Q: What does HSE06 on r2SCAN geometries give for an O atom (bonded to 4 In; 3.50 Å from the defect) at an O vacancy (charge +2; the missing O was bonded to 3 In; nearest metals In at 2.3 Å, In at 2.4 Å, In at 2.4 Å, In at 3.2 Å and In at 3.5 Å) in amorphous oxide of In and Zn in the atomic ratio 5:1 (remark: such values missed their lab check; a learned potential made the glass)?
A: The electric quadrupole coupling constant C_Q of the O-17 nucleus is 2.95 MHz.